Task: estimate the r²SCAN result for dipalladium silicide [P-62m] (Fe2P-type phase, stretched in the [10-10] direction under uniaxial stress conditions).
Answer: Pd-Si bond length (most elongated bond of this type) under a tensile strain of 0% 2.411 Å, Pd-Si bond length (most elongated bond of this type) under a tensile strain of 1% 2.424 Å and Pd-Si bond length (most elongated bond of this type) under a tensile strain of 2.5% 2.443 Å